{"compound": "Li2LaRh", "space_group": "Cmcm", "method": "DFT-PBEsol", "formation energy per atom [eV atom⁻¹]": -0.2}
{"compound": "Li2SnGeSe4", "space_group": "Cm", "method": "SevenNet-0 (machine-learned potential)", "remark": "doubtful: it relaxed to a cell whose proportions differ from the given one's by over 8%", "volume [A^3/atom]": 25}
{"compound": "PdK2Te2", "space_group": "Cmc21", "method": "DFT-r2SCAN", "strong-absorption edge at α = 10 × 10⁴ cm⁻¹ [eV]": 1.650, "real refractive index (589 nm)": 2.413, "real refractive index (193 nm)": 1.491, "optical extinction coefficient at a wavelength of 193 nm": 1.307}
{"compound": "SnMnNa2Se4", "space_group": "I-4", "system": "+2.4% uniaxial strain along [001]", "method": "PET-OMat-S (machine-learned potential)", "remark": "doubtful: it relaxed to a cell whose proportions differ from the given one's by over 8%", "total energy per atom referenced to zero strain [meV atom⁻¹]": 0.241, "σ (uniaxial, tension positive) [GPa]": 0.113}
{"compound": "Ru2YBP", "space_group": "Cmcm", "method": "DFT-PBEsol", "D(E) averaged from about 0.2 eV below to about 0.2 eV above E_F [states/eV per atom]": 0.474, "G_H [GPa]": 76.42, "E_VRH [GPa]": 203.3, "Poisson's ratio (Hill)": 0.330, "longitudinal sound velocity v_l (polycrystalline) [km s⁻¹]": 6.330, "polycrystalline transverse sound velocity [km s⁻¹]": 3.187}
{"compound": "Pb2ZnFeO6", "space_group": "R3", "method": "AM05", "D(E) averaged from about 0.2 eV below to about 0.2 eV above E_F [states/eV per atom]": 0.276, "spin polarization near the Fermi level [%]": -22.44, "highest spin moment of any atom [μB]": 3.708}
{"compound": "Ti2FeSi2", "space_group": "P4/mbm", "method": "DFT-r2SCAN", "remark": "doubtful", "formation energy per atom [eV atom⁻¹]": -0.7}
{"compound": "AlGaInN3", "space_group": "P3m1", "method": "PBE0", "calculated min. direct gap [eV]": 2.627}
{"compound": "TiSnPtTe6", "space_group": "Cm", "system": "-3.6% biaxial strain in the (010) plane", "method": "MGGAC", "D(E) averaged from about 0.2 eV below to about 0.2 eV above E_F [states/eV per atom]": 0.095}
{"compound": "PuAl", "space_group": "P4/mmm", "method": "DFT-PBEsol", "spin polarization near the Fermi level [%]": 60.76, "G_H [GPa]": 47.80, "E_VRH [GPa]": 112.7, "maximum zone-centre phonon frequency ω_max of the modelled cell [cm⁻¹]": 263.6, "highest spin moment of any atom [μB]": 4.761, "Poisson's ratio (Hill)": 0.179}
{"compound": "CoSe2", "space_group": "C2/m", "method": "WC", "D(E) averaged from about 0.2 eV below to about 0.2 eV above E_F [states/eV per atom]": 0.355}
{"compound": "Mo2SSe3", "space_group": "Pmn21", "method": "r2SCAN+rVV10", "volume [A^3/atom]": 21}
{"compound": "Nb3Si2", "space_group": "P4/mbm", "system": "at 10 GPa", "method": "DFT-r2SCAN", "lattice parameter a [Å]": 6.637, "c-axis lattice parameter [Å]": 3.440, "density ρ [g/cm³]": 7.341, "average nearest-neighbour interatomic distance [Å]": 2.496, "shortest Nb–neighbor distance in the first coordination shell [Å]": 2.553, "longest Nb bond length in the first coordination shell [Å]": 2.643}
{"compound": "Ag7Co3", "space_group": "C2/m", "method": "EAM (force field)", "remark": "without LO-TO splitting", "highest-frequency Γ mode without LO–TO splitting [cm⁻¹]": 208}
{"compound": "Zn2Hg2SeTe3", "space_group": "Cm", "method": "DFT-PBEsol", "remark": "doubtful: it relaxed to a cell whose proportions differ from the given one's by over 8%", "formation energy per atom [eV atom⁻¹]": -0.3}
{"compound": "SbCl5", "space_group": "P21/c", "system": "at 2 GPa", "method": "rVV10", "remark": "without LO-TO splitting", "highest-frequency Γ mode without LO–TO splitting [cm⁻¹]": 358}
{"compound": "TaHfSi2C4", "space_group": "P3m1", "method": "DFT-r2SCAN", "D(E) averaged from about 0.2 eV below to about 0.2 eV above E_F [states/eV per atom]": 0.357}
{"compound": "ZrHfPb2O6", "space_group": "Fm-3m", "system": "on the lattice of Pb2HfTiO6", "method": "rSCAN", "hole effective mass (harmonic mean over directions) [m_e]": 0.451}
{"compound": "HfSc2MgO6", "space_group": "R3", "method": "SCAN", "volume [A^3/atom]": 11}
{"compound": "Ca2Sr2SiGe", "space_group": "Imma", "system": "+3% biaxial strain in the (001) plane, other dimensions held", "method": "DFT-PBEsol", "effective mass of electrons [m_e]": 0.29}
{"compound": "VTiSTe3", "space_group": "P3m1", "system": "on the lattice of TiTaSTe3", "method": "DFT-HSE06", "calculated bandgap energy [eV]": 0.0}
{"compound": "Co2C", "space_group": "P-31m", "system": "on the lattice of Co2N", "method": "PBEsol+DMFT", "calculated bandgap energy [eV]": 0.0}
{"compound": "CrRuLaSi2", "space_group": "I-4m2", "method": "DFT-r2SCAN", "D(E) averaged from about 0.2 eV below to about 0.2 eV above E_F [states/eV per atom]": 0.437, "spin polarization near the Fermi level [%]": -1.51, "G_H [GPa]": 70.24, "E_VRH [GPa]": 174.9, "c11 [GPa]": 206.7, "c12 [GPa]": 87.64}
{"compound": "CdHg2S2Se", "space_group": "R3m", "system": "-0.75% biaxial strain in the (0001) plane", "method": "WC", "total energy per atom referenced to zero strain [meV atom⁻¹]": 0.835, "average of the two in-plane principal stresses (tension taken as positive) [GPa]": -0.661}